First-principles data

gaseous Rh(thd)(CO), name: carbonyl(2,2,6,6-tetramethyl-3,5-heptanedionato)rhodium | G0W0@ωB97X-D3(BJ)//ωB97X-D3(BJ) (remark: not checked against measurements) | binding energy of occupied level 19 (counted from the highest, with levels of like energy grouped) 15.3 eV | binding energy of occupied level 20 (counted from the highest, with levels of like energy grouped) 15.3 eV | binding energy of occupied level 21 (counted from the highest, with levels of like energy grouped) 15.9 eV | binding energy of occupied level 22 (counted from the highest, with levels of like energy grouped) 16.6 eV | binding energy of occupied level 23 (counted from the highest, with levels of like energy grouped) 16.6 eV | binding energy of occupied level 24 (counted from the highest, with levels of like energy grouped) 17.3 eV
(001)-oriented polar orthorhombic ZrO2 (space group Pca2_1) between short-circuited nitrogen-terminated MoN(0001) electrodes, tFE = 8 cation layers, MoN (NiAs type) strained to the FE, abrupt interfaces, single domain, P referenced to Fm-3m fluorite | r2SCAN+rVV10 (remark: this method missed its lab check; the electrode is strained by up to 7.6%; an electrode reconstructed; includes any change in the interface's bonding) | change in the electron barrier on polarization switching (pointing away from the electrode minus toward it) -1.80 eV | effective screening length -0.100 Å
polar Pca2₁ phase of Hf0.25Zr0.75O2 with 12.5 cat.% La and compensating vacancies on 3.12% of O sites, fully relaxed, single Zr21Hf7La4O62 SQS | r2SCAN (remark: not checked against measurements; the polar phase is strongly distorted) | lattice constant a 5.287 Å | lattice constant b 5.141 Å | lattice constant c 5.200 Å
Zn2SnO4 (P4122) with 12.5% of the Zn sites occupied by Ce (3.1×10²¹ cm⁻³), periodic supercell, dopant charge state q = 0, site next to 4 O, undoped r2SCAN cell parameters, SOC not included | LAK on r2SCAN geometries (remark: the same calculation in HSE06 missed its lab check) | optical effective mass along c (undoped host with as many electrons in rigid bands) 0.566 m_e | optical effective mass perpendicular to c (undoped host with as many electrons in rigid bands) 0.579 m_e
yttrium and phosphorus co-doped Hf0.5Zr0.5O2, antipolar orthorhombic phase (Pbca), at 3.12% and 3.12% of cation sites, respectively, fully relaxed, single Hf15Zr15YPO64 SQS | r2SCAN (remark: not checked against measurements) | energy relative to the polar Pca21 phase 3.5 meV per formula unit
cerium-doped Hf0.5Zr0.5O2 in the polar Pca2_1 phase, Ce on 12.5% of cation sites, (001) layer under equibiaxial strain of +2%, one Hf14Zr14Ce4O64 special quasi-random cell, domain-wall-free switching with interchange of spacer and polar sublayers | LDA (remark: the same calculation in r2SCAN+rVV10 missed its lab check; real films switch at far lower fields) | intrinsic coercive field from the path's steepest slope (forward) 16.2 MV/cm | intrinsic coercive field from the path's steepest slope (backward) 18.2 MV/cm
reactant complex of the gas-phase abstraction Rh(acac)(cod) + CH3 → Rh(cyclo[CH2CH2CHCHCH2CHCHCH])(acac) + CH4, doublet; acac: acetylacetonate, cod: 1,5-cyclooctadiene | PBE0-D3(BJ)//ωB97X-D3(BJ) (remark: not checked against measurements) | enthalpy at 298 K relative to the separated reactants -38.4 kJ/mol
CH3CH2OH* → CH3CH2O* + H* on Ru(0001) with 1.3 2,3-dimethylbutadiene molecules per nm² preadsorbed, 1.59 nm² cell, dmbd: 2,3-dimethylbutadiene | optB88-vdW//rev-vdW-DF2 (remark: the same calculation in rev-vdW-DF2 missed its lab check on clean surfaces' barriers) | activation barrier from the adsorbed reactant 0.73 eV | reverse activation barrier from the separately adsorbed products 1.31 eV
wurtzite ZnS doped with 50% Mg on the cation sites, zero stress, single Zn24Mg24S48 SQS, monodomain state | PBEsol (remark: not checked against measurements) | piezoelectric constant d33 7.1 pm/V | piezoelectric constant d31 -3.5 pm/V | piezoelectric constant d15 -7.9 pm/V | piezoelectric constant d33,f of a clamped film (along c) 4.11 pm/V
Ti2CN (I41/amd), Nb migration by the vacancy mechanism, an ordered alloy, on Ti's site, paired with a vacancy of Ti | RPBE on r2SCAN geometries (remark: not checked against measurements) | solute-vacancy binding energy (positive if they attract) 0.20 eV
amorphous In-Ga-Zn oxide (In:Ga:Zn = 2:3:1), hydroxyl's O at interstitial H (charge -1; with two electrons trapped on metals) | HSE06 on r2SCAN geometries (remark: such values missed their lab check; a learned potential made the glass; some sites may ionize in a larger cell; some sites aren't minima in HSE06; some sites include a lasting rearrangement of the glass; most sites are probably less stable than at charge +1) | size of the quadrupole coupling C_Q of ¹⁷O (mean over 34 sites) 5.60 MHz | size of the quadrupole coupling C_Q of ¹⁷O (lowest of 34 sites) 3.54 MHz | size of the quadrupole coupling C_Q of ¹⁷O (highest of 34 sites) 8.33 MHz | scatter (1σ) of the size of the quadrupole coupling C_Q of ¹⁷O (over 34 sites) 0.95 MHz | size of the quadrupole coupling C_Q of ¹⁷O (mean over the 3 sites where it's bonded to 2 Ga) 6.35 MHz | size of the quadrupole coupling C_Q of ¹⁷O (mean over the 6 sites where it's bonded to 2 In and 1 Ga) 5.47 MHz
gaseous GeCl2Br2, name: dibromodichlorogermane | binary-encounter-Bethe (BEB) theory on G0W0 levels//ωB97X-D3(BJ) (remark: not checked against measurements) | total electron-impact ionization cross section at 12 eV 0.231 Å² | total electron-impact ionization cross section at 15 eV 2.74 Å² | total electron-impact ionization cross section at 20 eV 7.36 Å² | total electron-impact ionization cross section at 30 eV 13.1 Å² | total electron-impact ionization cross section at 50 eV 17.3 Å² | total electron-impact ionization cross section at 70 eV 17.7 Å²
H-terminated Si(001)-(2×1) except at the reaction site, reaction GeH3SiH3(g) → GeH2SiH3* + H* (dissociative adsorption) at neighbouring atoms of two dimers in one row (bare Si and bare Si), surface supercell of 2.36 nm² | HSE06-D3(BJ)//r2SCAN+rVV10 (remark: r2SCAN+rVV10 missed its lab check on barriers) | activation barrier (from the adsorbed state) 0.10 eV | transition-state energy (relative to the separated reactants) -0.52 eV | reverse barrier 2.43 eV | overall barrier (largest rise from any state to a later one) 0.10 eV
C-type Y2O3, point defect N_{O}, defect charge +4, C1 point symmetry | RPBE at r2SCAN's lattice | mean distance from N to 2 O neighbours (for the defect's N) 1.381 Å
diffusion of the pair of substitutional Ru and a vacancy on Ti sites along the (011) twin boundary in C54 TiSi2, cell setting with a < b < c | PBEsol (remark: not checked against measurements; a path might leave an antisite behind) | migration barrier (along [100]) 4.42 eV | migration barrier in the easiest direction minus the bulk's 0.00 eV | migration barrier in the easiest direction minus the bulk's, plus the segregation energy -0.28 eV
vacuum-separated ZrO2 (001) slab containing 6 cation planes and constructed from the non-centrosymmetric orthorhombic structure (space group Pca2_1), polar axis: c, cell: 1×2 (53 Å²), adsorbates per cell: 2 OH⁻ on the positive face and 2 H⁺ on the negative, doping per cell: 1 Hf_Zr, dopant position: outermost cation layer of the positive face | PBEsol on r2SCAN+rVV10 geometries (remark: not checked against measurements) | solution energy (taking up monoclinic HfO2 and giving off monoclinic ZrO2) 0.022 eV per Hf
La,Ta-codoped polar orthorhombic ZrO2 (Pca2₁) with 6.25% La and 6.25% Ta on the cation sites, epitaxially strained to the (001) plane of the polar phase at -2% biaxial strain, in its own lowest-energy orientation, single Zr28La2Ta2O64 SQS | r2SCAN+rVV10 | mean Bader charge of La 2.15 e | mean Bader charge of Zr 2.69 e | mean Bader charge of Ta 3.03 e | mean Bader charge of O -1.34 e
indium zinc oxide (amorphous, 1 In per 3 Zn), In atom (with a share of the trapped electrons; neighbours O at 2.19, 2.22, 2.29 and 2.38 Å; nearest metal Zn at 2.82 Å; 2.88 Å from the defect) at interstitial H (charge -1; as a hydroxyl; nearest metals Zn at 2.4 Å, Zn at 2.7 Å, Zn at 2.7 Å, In at 2.8 Å and In at 2.9 Å) | HSE06 ΔSCF on r2SCAN geometries (remark: not checked against measurements; a learned potential made the glass; it may ionize in a larger cell; metals trap two of the electrons, and in HSE06 such forms are almost never as stable as charge +1; includes a lasting rearrangement of the glass; without the cell's charged background, about 0.2 eV higher per unit of positive charge) | core-level In 3d binding-energy shift (relative to its element's mean in the defect-free film) -0.88 eV
MoO2Cl2 on hydroxylated SrO-terminated tetragonal SrTiO3(001) with 3.3 μ2-OH (Sr–OH–Sr) and 3.3 lattice OH per nm², coverage 0.83 per nm², reacted: split into MoO2Cl (on O and Sr) and Cl (on Sr), 1 Mo-Cl bond opened | ωB97M-V//r2SCAN+rVV10 (remark: not checked against measurements; the real surface's reconstruction is left out; the surface is metastable, as it has a lower form; other products may be lower) | reactive adsorption energy from the gas (negative if exothermic) -3.42 eV
alpha-Al2O3, Cu_{i}-La_{Al} complex, charge 0, spin 1/2, about C1 symmetry, nucleus: O with 4 Al at 1.85 to 1.99 Å, 2.4 Å from the atom with the most spin | HSE06 (remark: this charge is never the stable one) | isotropic ¹⁷O hyperfine coupling a -70.3 MHz | axial ¹⁷O hyperfine coupling b (A∥ = a + 2b) -7.94 MHz | quadrupole coupling eQVzz/h of ¹⁷O 2.42 MHz | field-gradient asymmetry η 0.55 | net spin on the atom (in its Voronoi cell) 0.055 electrons | net s spin on the atom (in its PAW sphere) 0.007 electrons
MoO2(acac)2 on Zn-precovered Mo(110) (14.3 Zn per nm²), 1.75 nm² cell, acac: acetylacetonate | rev-vdW-DF2 | net Bader charge on the adsorbate -1.00 e | work function change on adsorption -1.06 eV | highest harmonic wavenumber of the adsorbate 3116 cm-1
amorphous multicomponent oxide with In, Ga and Zn cations in a mole ratio of 3:1:2, Ga atom (bonded to 4 O; 3.51 Å from the defect) at an O vacancy (charge +2; the missing O was bonded to 4 In; nearest metals In at 2.3 Å, In at 2.4 Å, In at 2.5 Å, In at 2.6 Å and Ga at 3.5 Å) | r2SCAN (remark: not checked against measurements; a learned potential made the glass; without the cell's charged background, about 0.2 eV higher per unit of positive charge; with the core hole its sign may differ) | initial-state Ga 1s binding-energy shift (relative to its element's mean in the defect-free film) 0.22 eV | initial-state Ga 1s binding-energy shift (relative to the same atom without the defect) 0.21 eV
elementary step CH2CHCO* + * → CHCHCO* + H* on Ni(111) | r2SCAN+rVV10//rev-vdW-DF2 (remark: not checked against measurements) | reaction energy (each species adsorbed separately) -0.20 eV
Mg3CdTe4 (P-43m), point defect Na_{i}, alloy with an ordered atomic arrangement | DD-RSH-CAM (remark: the guest may have taken a host atom's site; this charge state isn't settled) | distance from the Na atom to its nearest neighbour, Te (charge -1) 2.85 Å